Computed values

the aqueous reaction HBr + In(OH)2(AsH2)(H2O) → AsH3 + InBr(OH)2(H2O), undissociated molecules at 1 mol/L in pure water, no explicit solvent by PBE0-D3(BJ)/SMD//B3LYP-D4 (remark: checked against only a few measurements) => Δ_rG(25 °C) -58.4 kJ/mol
process H2O2 + Ge(OH)3(OSiH3) → Ge(OH)3(OOH) + SiH3(OH) in the aqueous phase, 1 mol dm⁻³ in pure water, undissociated forms, no explicit solvent by LC-ωPBE-D3(BJ)/SMD//B3LYP-D4 (remark: checked against only a few measurements) => Δ_rG(25 °C) 25.4 kJ/mol
formation of Si(OH)2(OSiH3)(OP(O)(OH)2) and SiH3(OH) from H3PO4 and Si(OH)2(OSiH3)2 in water, 1 mol dm⁻³ in pure water, undissociated forms, no explicit solvent by LC-ωPBE-D3(BJ)/SMD//B3LYP-D4 (remark: checked against only a few measurements) => Δ_rG(25 °C) 12.8 kJ/mol
process CH3C(O)OOH + GeH2(OH)(GeH3) → CH3COOH + GeH(OH)2(GeH3) in the aqueous phase, 1 mol dm⁻³ in pure water, undissociated forms, no explicit solvent by r²SCAN-D4/SMD//B3LYP-D4 (remark: checked against only a few measurements) => Δ_rG(25 °C) -369.6 kJ/mol
aqueous reaction Si(OCH3)3(CH2OC(O)(C(CH3)(=CH2))) + H2O → Si(OH)(OCH3)2(CH2OC(O)(C(CH3)(=CH2))) + CH3OH, 1 mol dm⁻³ in pure water, undissociated forms, no explicit solvent by r²SCAN-D4/SMD//B3LYP-D4 (remark: checked against only a few measurements) => Δ_rG(25 °C) -14.8 kJ/mol
process H2O + GeH(GeH3)3 → GeH4 + GeH(OH)(GeH3)2 in the aqueous phase, 1 mol dm⁻³ in pure water, undissociated forms, no explicit solvent by r²SCAN-D4/SMD//B3LYP-D4 (remark: checked against only a few measurements) => Δ_rG(25 °C) 15.5 kJ/mol
the aqueous reaction H2O2 + GeH(GeH3)3 → H2O + Ge(OH)(GeH3)3, undissociated molecules at 1 mol/L in pure water, no explicit solvent by r²SCAN-D4/SMD//B3LYP-D4 (remark: checked against only a few measurements) => Δ_rG(25 °C) -345.5 kJ/mol
process HCl + GeCl(OH)2(OGeH3) → GeH3(OH) + GeCl2(OH)2 in the aqueous phase, 1 mol dm⁻³ in pure water, undissociated forms, no explicit solvent by DLPNO-CCSD(T)/CBS//B3LYP-D4 plus ωB97M-V/SMD solvation (remark: checked against only a few measurements) => Δ_rG(25 °C) -22.5 kJ/mol